Calculated properties

Q: What does HSE give for AgHg₂GaSe₃S [Cm]?
A: The computed band gap is 0.72 eV.